Computed values

Compound & Case & Theory & Remark & Result \\
\hline
amorphous indium gallium zinc oxide with an atomic ratio of In:Ga:Zn = 2:1:1 & hydroxyl's O at interstitial H (charge +1) & r2SCAN with a full core hole & such values missed their lab check; a learned potential made the glass; some sites aren't minima in HSE06; some sites include a lasting rearrangement of the glass & O K-edge NEXAFS centroid position over 528–548 eV, highest among 16 sites, after broadening by 1 eV and aligning to the peak measured for ZnO 540.12 eV; 1σ width of the distribution of O K-edge spectral centroids over 16 absorbing sites 0.32 eV; O K-edge onset shift relative to the same atom without the defect, averaged over 16 sites 1.90 eV; change in onset energy of an atom's O K-edge absorption on introducing the defect, lowest of 16 sites 1.46 eV; highest value over 16 sites of the oxygen K-edge X-ray absorption onset shift, referenced to the same atom without the defect 2.37 eV; standard deviation (1σ) of the O K-edge absorption onset shift over 16 sites 0.27 eV \\
amorphous indium gallium zinc oxide with an atomic ratio of In:Ga:Zn = 4:1:1 & hydroxyl's O at interstitial H (charge +1) & r2SCAN with a full core hole & such values missed their lab check; a learned potential made the glass; some sites aren't minima in HSE06; some sites include a lasting rearrangement of the glass & average centre of mass of the K-edge X-ray absorption spectra of the 5 oxygen atoms bound to 2 In and 1 Zn, taken between 528 and 548 eV with 1 eV broadening on an energy axis calibrated to the measured ZnO peak 539.37 eV; centroid of the O K-edge X-ray absorption spectrum between 528 and 548 eV, broadened by 1 eV, aligned to the experimental peak of ZnO and averaged over the 5 sites where O is coordinated by 3 In 539.29 eV; O K-edge onset shift relative to the same atom without the defect, averaged over 16 sites 1.92 eV; change in onset energy of an atom's O K-edge absorption on introducing the defect, lowest of 16 sites 1.11 eV; highest value over 16 sites of the oxygen K-edge X-ray absorption onset shift, referenced to the same atom without the defect 2.31 eV; standard deviation (1σ) of the O K-edge absorption onset shift over 16 sites 0.36 eV \\
InGaZnO$_{4}$ in a low-density amorphous state at 5.24 g/cm³ & O atom (of those within 4 Å) whose 1s level changes most at an O vacancy (charge +2) & r2SCAN with a full core hole & such values missed their lab check; a learned potential made the glass; most sites include a lasting rearrangement of the glass & O K-edge NEXAFS centroid position over 528–548 eV, highest among 16 sites, after broadening by 1 eV and aligning to the peak measured for ZnO 538.94 eV; 1σ width of the distribution of O K-edge spectral centroids over 16 absorbing sites 0.22 eV; O K-edge onset shift relative to the same atom without the defect, averaged over 16 sites -0.17 eV; change in onset energy of an atom's O K-edge absorption on introducing the defect, lowest of 16 sites -1.36 eV; highest value over 16 sites of the oxygen K-edge X-ray absorption onset shift, referenced to the same atom without the defect 0.31 eV; standard deviation (1σ) of the O K-edge absorption onset shift over 16 sites 0.45 eV \\
amorphous indium gallium zinc oxide with an atomic ratio of In:Ga:Zn = 3:1:1 & O atom (of those within 4 Å) whose 1s level changes most at an O vacancy (charge +2) & LAK with a full core hole on r2SCAN geometries & such values missed their lab check; a learned potential made the glass; some sites aren't minima in HSE06; some sites include a lasting rearrangement of the glass & intensity-weighted mean energy of O K-edge absorption in the 528–548 eV range, averaged over 16 sites, with spectra broadened by 1 eV and calibrated to the measured peak of ZnO 538.34 eV; lowest O K-edge XAS centroid among 16 sites (528–548 eV window, 1 eV broadening, aligned to the experimental peak of ZnO) 537.72 eV; O K-edge NEXAFS centroid position over 528–548 eV, highest among 16 sites, after broadening by 1 eV and aligning to the peak measured for ZnO 538.79 eV; 1σ width of the distribution of O K-edge spectral centroids over 16 absorbing sites 0.26 eV; average centre of mass of the K-edge X-ray absorption spectra of the 3 oxygen atoms bound to 2 In and 1 Ga, taken between 528 and 548 eV with 1 eV broadening on an energy axis calibrated to the measured ZnO peak 538.23 eV; centroid of the O K-edge X-ray absorption spectrum between 528 and 548 eV, broadened by 1 eV, aligned to the experimental peak of ZnO and averaged over the 3 sites where O is coordinated by 3 In 538.03 eV \\
amorphous indium gallium zinc oxide with an atomic ratio of In:Ga:Zn = 1:1:4 & hydroxyl's O at interstitial H (charge +1) & r2SCAN with half a core hole & such values missed their lab check; a learned potential made the glass; some sites include a lasting rearrangement of the glass & average centre of mass of the K-edge X-ray absorption spectra of the 4 oxygen atoms bound to 1 In and 2 Zn, taken between 528 and 548 eV with 1 eV broadening on an energy axis calibrated to the measured ZnO peak 540.15 eV; centroid of the O K-edge X-ray absorption spectrum between 528 and 548 eV, broadened by 1 eV, aligned to the experimental peak of ZnO and averaged over the 3 sites where O is coordinated by 3 Zn 540.16 eV; O K-edge onset shift relative to the same atom without the defect, averaged over 15 sites 1.95 eV; change in onset energy of an atom's O K-edge absorption on introducing the defect, lowest of 15 sites 1.35 eV; highest value over 15 sites of the oxygen K-edge X-ray absorption onset shift, referenced to the same atom without the defect 2.61 eV; standard deviation (1σ) of the O K-edge absorption onset shift over 15 sites 0.30 eV \\
amorphous indium gallium zinc oxide with an atomic ratio of In:Ga:Zn = 10:1:1 & hydroxyl's O at interstitial H (charge +1) & LAK with a full core hole on r2SCAN geometries & such values missed their lab check; a learned potential made the glass; some sites aren't minima in HSE06; some sites include a lasting rearrangement of the glass & average centre of mass of the K-edge X-ray absorption spectra of the 4 oxygen atoms bound to 2 In and 1 Zn, taken between 528 and 548 eV with 1 eV broadening on an energy axis calibrated to the measured ZnO peak 539.20 eV; centroid of the O K-edge X-ray absorption spectrum between 528 and 548 eV, broadened by 1 eV, aligned to the experimental peak of ZnO and averaged over the 7 sites where O is coordinated by 3 In 539.23 eV; O K-edge onset shift relative to the same atom without the defect, averaged over 15 sites 2.16 eV; change in onset energy of an atom's O K-edge absorption on introducing the defect, lowest of 15 sites 1.19 eV; highest value over 15 sites of the oxygen K-edge X-ray absorption onset shift, referenced to the same atom without the defect 2.49 eV; standard deviation (1σ) of the O K-edge absorption onset shift over 15 sites 0.34 eV \\
amorphous In-Ga-Zn oxide (In:Ga:Zn = 4:2:3) & hydroxyl's O at interstitial H (charge +1) & r2SCAN with half a core hole & such values missed their lab check; a learned potential made the glass; some sites aren't minima in HSE06; some sites include a lasting rearrangement of the glass & intensity-weighted mean energy of O K-edge absorption in the 528–548 eV range, averaged over 16 sites, with spectra broadened by 1 eV and calibrated to the measured peak of ZnO 540.01 eV; lowest O K-edge XAS centroid among 16 sites (528–548 eV window, 1 eV broadening, aligned to the experimental peak of ZnO) 539.59 eV; O K-edge NEXAFS centroid position over 528–548 eV, highest among 16 sites, after broadening by 1 eV and aligning to the peak measured for ZnO 540.37 eV; 1σ width of the distribution of O K-edge spectral centroids over 16 absorbing sites 0.21 eV; average centre of mass of the K-edge X-ray absorption spectra of the 3 oxygen atoms bound to 2 In and 1 Zn, taken between 528 and 548 eV with 1 eV broadening on an energy axis calibrated to the measured ZnO peak 540.15 eV; average centre of mass of the K-edge X-ray absorption spectra of the 6 oxygen atoms bound to 1 In and 2 Zn, taken between 528 and 548 eV with 1 eV broadening on an energy axis calibrated to the measured ZnO peak 539.95 eV \\
a-In$_{2}$O$_{3}$ & O atom (of those within 4 Å) whose 1s level changes most at an O vacancy (charge +2) & LAK with a full core hole on r2SCAN geometries & such values missed their lab check; a learned potential made the glass; some sites aren't minima in HSE06; some sites include a lasting rearrangement of the glass & intensity-weighted mean energy of O K-edge absorption in the 528–548 eV range, averaged over 16 sites, with spectra broadened by 1 eV and calibrated to the measured peak of ZnO 538.12 eV; lowest O K-edge XAS centroid among 16 sites (528–548 eV window, 1 eV broadening, aligned to the experimental peak of ZnO) 537.77 eV; O K-edge NEXAFS centroid position over 528–548 eV, highest among 16 sites, after broadening by 1 eV and aligning to the peak measured for ZnO 538.44 eV; 1σ width of the distribution of O K-edge spectral centroids over 16 absorbing sites 0.18 eV; centroid of the O K-edge X-ray absorption spectrum between 528 and 548 eV, broadened by 1 eV, aligned to the experimental peak of ZnO and averaged over the 9 sites where O is coordinated by 3 In 538.18 eV; centroid of the O K-edge X-ray absorption spectrum between 528 and 548 eV, broadened by 1 eV, aligned to the experimental peak of ZnO and averaged over the 7 sites where O is coordinated by 4 In 538.04 eV \\
amorphous indium gallium zinc oxide with an atomic ratio of In:Ga:Zn = 1:3:6 & O atom (of those within 4 Å) whose 1s level changes most at an O vacancy (charge 0) & r2SCAN with half a core hole & such values missed their lab check; a learned potential made the glass; some sites may ionize in a larger cell; some sites include a lasting rearrangement of the glass & intensity-weighted mean energy of O K-edge absorption in the 528–548 eV range, averaged over 17 sites, with spectra broadened by 1 eV and calibrated to the measured peak of ZnO 538.83 eV; lowest O K-edge XAS centroid among 17 sites (528–548 eV window, 1 eV broadening, aligned to the experimental peak of ZnO) 538.50 eV; O K-edge NEXAFS centroid position over 528–548 eV, highest among 17 sites, after broadening by 1 eV and aligning to the peak measured for ZnO 539.34 eV; 1σ width of the distribution of O K-edge spectral centroids over 17 absorbing sites 0.25 eV; average centre of mass of the K-edge X-ray absorption spectra of the 3 oxygen atoms bound to 2 Ga and 1 Zn, taken between 528 and 548 eV with 1 eV broadening on an energy axis calibrated to the measured ZnO peak 539.04 eV; average centre of mass of the K-edge X-ray absorption spectra of the 6 oxygen atoms bound to 1 Ga and 3 Zn, taken between 528 and 548 eV with 1 eV broadening on an energy axis calibrated to the measured ZnO peak 538.91 eV \\
amorphous indium gallium zinc oxide with an atomic ratio of In:Ga:Zn = 1:3:2 & O atom (of those within 4 Å) whose 1s level changes most at an O vacancy (charge 0) & r2SCAN with half a core hole & such values missed their lab check; a learned potential made the glass & average centre of mass of the K-edge X-ray absorption spectra of the 4 oxygen atoms bound to 2 Ga and 1 Zn, taken between 528 and 548 eV with 1 eV broadening on an energy axis calibrated to the measured ZnO peak 539.22 eV; average centre of mass of the K-edge X-ray absorption spectra of the 3 oxygen atoms bound to 1 Ga and 3 Zn, taken between 528 and 548 eV with 1 eV broadening on an energy axis calibrated to the measured ZnO peak 539.05 eV; average centre of mass of the K-edge X-ray absorption spectra of the 3 oxygen atoms bound to 1 In and 2 Ga, taken between 528 and 548 eV with 1 eV broadening on an energy axis calibrated to the measured ZnO peak 538.81 eV; centroid of the O K-edge X-ray absorption spectrum between 528 and 548 eV, broadened by 1 eV, aligned to the experimental peak of ZnO and averaged over the 3 sites where O is coordinated by 1 In, 2 Ga and 1 Zn 538.95 eV; O K-edge onset shift relative to the same atom without the defect, averaged over 16 sites -0.28 eV; change in onset energy of an atom's O K-edge absorption on introducing the defect, lowest of 16 sites -1.05 eV \\
a-InGaO (In:Ga = 3:1) & O atom (of those within 4 Å) whose 1s level changes most at an O vacancy (charge 0) & LAK with a full core hole on r2SCAN geometries & such values missed their lab check; a learned potential made the glass; some sites may ionize in a larger cell; some sites aren't minima in HSE06; some sites include a lasting rearrangement of the glass & intensity-weighted mean energy of O K-edge absorption in the 528–548 eV range, averaged over 14 sites, with spectra broadened by 1 eV and calibrated to the measured peak of ZnO 538.37 eV; lowest O K-edge XAS centroid among 14 sites (528–548 eV window, 1 eV broadening, aligned to the experimental peak of ZnO) 537.62 eV; O K-edge NEXAFS centroid position over 528–548 eV, highest among 14 sites, after broadening by 1 eV and aligning to the peak measured for ZnO 539.16 eV; 1σ width of the distribution of O K-edge spectral centroids over 14 absorbing sites 0.44 eV; average centre of mass of the K-edge X-ray absorption spectra of the 5 oxygen atoms bound to 2 In and 1 Ga, taken between 528 and 548 eV with 1 eV broadening on an energy axis calibrated to the measured ZnO peak 538.51 eV; centroid of the O K-edge X-ray absorption spectrum between 528 and 548 eV, broadened by 1 eV, aligned to the experimental peak of ZnO and averaged over the 4 sites where O is coordinated by 3 In 538.18 eV \\